DFT results

Formula; Symmetry; experiment; Functional; Shear modulus [GPa]; Young's modulus [GPa]
rhombohedral Hf3C2S2; R-3m; -; r2SCAN; 49; 119
Hf19C12Te5; P2/m; -; r2SCAN; 114; 280
hexagonal NaPd6Ag; P63/mmc; -; r2SCAN; 42; 115
hexagonal RaSnO3; P63/mmc; -; r²SCAN+rVV10; 77; 195
NaMnSi2O6 pyroxene; -; -; r2SCAN; 70; 178
orthorhombic FeAl7Ta16O48; Cmmm; -; r2SCAN; 124; 320
CoTiTaO6; Cmm2; -; r²SCAN+U; 123; 317
hexagonal CsSc2PaS4; P63/mmc; -; r2SCAN; 44; 111
monoclinic Tb4Zr2N5; C2/m; -; r2SCAN; 114; 279
PbHf3O8; P2; -; r2SCAN; 71; 188
rhombohedral Ag14Sb12O37; R3; -; LDA; 33; 88
cubic Y2Ir6Si; Fm-3m; -; r2SCAN; 63; 173
monoclinic Ag3BiCu3O8; C2/m; -; r2SCAN; 28; 77
hexagonal CdScHf2N2; P63/mmc; -; r2SCAN; 104; 255
monoclinic Sc9Hf11C4N16; C2/m; -; r2SCAN; 192; 458
monoclinic Sc11Ti13N22; C2/m; -; r2SCAN; 169; 406
triclinic CaSc7In8Te16; P-1; -; r²SCAN+rVV10; 25; 61
trigonal Nb10Ge7; P-31m; -; r2SCAN; 97; 247
tetragonal Sr4Sb6O19; I41/amd; -; r2SCAN; 85; 211
rhombohedral Hf12N13; R-3; -; PBEsol; 173; 426
tetragonal Mg2Ir2Ga; I4/mmm; -; r2SCAN; 76; 185
Ruddlesden–Popper GTOS; -; -; r2SCAN; 66; 171
CrSCl; Pmmn; -; r²SCAN+rVV10; 29; 69
hexagonal Ti3Ga2B4; P-6m2; -; PBEsol; 81; 209
cubic Ca2ZnSn; Fm-3m; -; r2SCAN; 31; 73
hexagonal lanthanum(III) fluoride (LaF3); P63/mmc; LaF3 (P-3c1): shear modulus = 46 GPa, Young's modulus = 120 GPa; r²SCAN+D4; 30; 83
MgZrTa2N4; P-3m1; -; r2SCAN; 176; 434
cubic Ca3YF9; Pm-3m; -; r²SCAN+rVV10; 50; 129
MgAl2Te4; Pna21; -; r²SCAN+rVV10; 16; 40
cubic Zn2PbSi6As8; P4332; -; r2SCAN; 30; 75
tetragonal CuTcO4; I41/a; -; r²SCAN+U; 17; 43
La3IrIn4; I4/mcm; -; r2SCAN; 16; 44